TiN [Fm-3m] (in hydrostatic tension) was studied in r²SCAN (remark: run without spin, though a magnetic state lies lower at the highest stress), where its smallest elastic wave modulus under an average linear strain of 4% equals 125.7 GPa. tantalum nitride [P-6m2] (WC prototype, relaxed (0001)[1-100] shear at fixed hydrostatic pressure P = 4 GPa, stress and strain referenced to the unsheared crystal at P) was studied in r²SCAN, where its stiffness of the softest long-wavelength acoustic mode at a shear strain of 14% equals 65.4 GPa.